Simulation summary

BaFe2P2 (I4/mmm); r²SCAN (remark: doubtful: it includes the strain energy of another functional's geometry); energy of formation: -0.73 eV/atom
CdGe2SiS5 (Cm); MACE-MPA-0 (machine-learned potential); energy of formation: -0.28 eV/atom
Fe2Co2Pd intermetallic (I4mm); MACE-MPA-0 (machine-learned potential) (remark: doubtful: it relaxed to a cell whose proportions differ from the given one's by over 8%); energy of formation: 0.00 eV/atom
MoReS2Se2, sheet; PET-OMat-S (machine-learned potential); energy of formation: -0.54 eV/atom
HfTiTa2O8 (C222); LDA (remark: doubtful: it includes the strain energy of another functional's geometry); energy of formation: -3.30 eV/atom
BaPbZr2O6 (P4/mmm); PBEsol; energy of formation: -2.94 eV/atom
LiSbS2 (I4_1/amd); PET-MAD-S 1.6 (machine-learned potential); energy of formation: -0.77 eV/atom
Pd3Cu3Sn2 intermetallic (R-3m); PBEsol (remark: doubtful: it includes the strain energy of another functional's geometry); energy of formation: -0.22 eV/atom
NaPt4Sb2 (R-3m); MS2 (remark: doubtful: it includes the strain energy of another functional's geometry); energy of formation: -0.28 eV/atom
thallium copper oxide (TlCuO) (Cmcm); LDA; energy of formation: -0.55 eV/atom
indium aluminum gallium selenide (In6AlGaSe8) (Amm2); r²SCAN; energy of formation: -0.64 eV/atom
titanium rhenium selenide (TiReSe4) (P-6m2); MACE-MPA-0 (machine-learned potential) (remark: doubtful: it includes the strain energy of another functional's geometry); energy of formation: -0.53 eV/atom
yttrium gallium oxide (YGaO3) (R-3c); PBE; energy of formation: -2.65 eV/atom
L21 Ru2FeSn; PBEsol; energy of formation: 0.02 eV/atom
sodium yttrium iron oxide (NaY2FeO6) (R-3); PBEsol; energy of formation: -2.47 eV/atom
SbTlSe2 (R-3m); PBEsol; energy of formation: -0.34 eV/atom
EuPd2Bi2 intermetallic (P4/nmm); PBE+U; energy of formation: -0.58 eV/atom
Au3Mg2 (P-3m1); PBE (remark: doubtful: it includes the strain energy of another functional's geometry); energy of formation: -0.39 eV/atom
Ir2Al9 intermetallic (P2_1/c); PBE; energy of formation: -0.52 eV/atom
In2Sb2SeTe5 (R3m); SevenNet-0+D3(BJ) (machine-learned potential); energy of formation: -0.26 eV/atom
SnGeSi6 (P-42m); PBE; energy of formation: 0.08 eV/atom
lithium tungsten oxide (Li2WO4) (Fd-3m); PBEsol (remark: doubtful: it includes the strain energy of another functional's geometry); energy of formation: -2.27 eV/atom; vs measured: Li2WO4 (R-3): formation enthalpy -1603 kJ/mol, or -2.373 eV/atom
tantalum niobium tungsten carbide (TaNb2WC4) (Pmm2); SCAN (remark: doubtful: it includes the strain energy of another functional's geometry); energy of formation: -0.17 eV/atom
Fe2Pt3Co3 (P-4m2); PET-OMat-S (machine-learned potential); energy of formation: -0.14 eV/atom
scandium indium oxide (ScIn3O6) (Cm); PBEsol; energy of formation: -2.08 eV/atom
NbSnS3Se (P3m1); PBE+D3(BJ); energy of formation: -0.71 eV/atom
tetragonal PbTiO3 (P4mm); PBEsol; energy of formation: -2.39 eV/atom; vs measured: formation enthalpy -1145.2 kJ/mol, or -2.3738 eV/atom (tetragonal, 298 K)
NaLaAlTaO6 (F-43m); PBEsol; energy of formation: -3.05 eV/atom
silver chloride (Ag2Cl3) (R-3c); PBEsol (remark: doubtful: it includes the strain energy of another functional's geometry); energy of formation: -0.41 eV/atom
yttrium scandium oxide (Y3ScO6) (Cmc2_1); MACE-MPA-0 (machine-learned potential); energy of formation: -3.64 eV/atom
HfSiCSn (R3m); PBE (remark: doubtful: it includes the strain energy of another functional's geometry); energy of formation: 0.30 eV/atom
chromium hafnium germanide (Cr2HfGe2) (P2/c); PBE; energy of formation: -0.21 eV/atom